{"formula": "Sb3AsTe6", "sg": "P21/m", "xc": "r²SCAN+rVV10", "E_exf per unit area [meV/Å²]": 31.2, "energy of exfoliation [meV atom⁻¹]": 86, "monolayer ionization energy [eV]": 4.57}